Computed values

Si-I, interstitial nitrogen atom next to nitrogen on a lattice site, charge 0, C2 symmetry, atom: the other of the defect's two N, with 3 Si as neighbours by r2SCAN => highest single-atom vibrational wavenumber with all other atoms frozen 720 1/cm, ν̃_E (intermediate-stiffness axis, all other atoms fixed) 646 1/cm, lowest principal Einstein frequency of the atom with the rest of the lattice held fixed 311 1/cm
β-Si3N4, silicon-on-nitrogen antisite next to an oxygen-on-nitrogen substitution, charge -1, C1 symmetry, atom: the defect's O, with 2 Si as neighbours by PBEsol at r²SCAN's lattice => highest single-atom vibrational wavenumber with all other atoms frozen 927 1/cm
alpha-quartz SiO2 (P3221, trigonal), oxygen self-interstitial next to a zirconium-on-silicon substitution, charge -1, C1 symmetry, atom: the defect's O, with 1 Si, 1 O and 1 Zr as neighbours by PBEsol at r²SCAN's lattice => highest single-atom vibrational wavenumber with all other atoms frozen 538 1/cm
4H-SiC, interstitial oxygen atom next to the carbon self-interstitial, 4H polytype, charge +2, Cs symmetry, atom: the defect's O, with 1 C and 2 Si as neighbours by r2SCAN (remark: further local modes may be missing) => highest single-atom vibrational wavenumber with all other atoms frozen 961 1/cm, ν̃_E (intermediate-stiffness axis, all other atoms fixed) 671 1/cm, lowest principal Einstein frequency of the atom with the rest of the lattice held fixed 307 1/cm
α-Al2O3 (R-3c, rhombohedral), interstitial hydrogen atom next to an oxygen vacancy, charge -1, C1 symmetry, atom: the defect's H, with 2 Al as neighbours by r2SCAN => highest single-atom vibrational wavenumber with all other atoms frozen 2217 1/cm, ν̃_E (intermediate-stiffness axis, all other atoms fixed) 1214 1/cm, lowest principal Einstein frequency of the atom with the rest of the lattice held fixed 885 1/cm
baddeleyite-type HfO2, interstitial nitrogen atom next to an interstitial nitrogen atom, charge 0, C1 symmetry, atom: the other of the defect's two N, with 1 N and 4 Hf as neighbours by r2SCAN => highest single-atom vibrational wavenumber with all other atoms frozen 1506 1/cm, ν̃_E (intermediate-stiffness axis, all other atoms fixed) 469 1/cm, lowest principal Einstein frequency of the atom with the rest of the lattice held fixed 310 1/cm